substitutional As on a threefold-coordinated Si site with three C neighbors near the 4H-SiC/SiO2 interface (polar faces) (depth 0.8 Å in the 4H-SiC, SiO2 on Si-face (0001), interface 1) was studied in HISS (remark: one site in one model; not checked against measurements), where its passivation reaction energy (negative if exothermic) exchanging atoms with grey As and Si (Fermi level at mid-gap of 4H-SiC) equals 0.34 eV.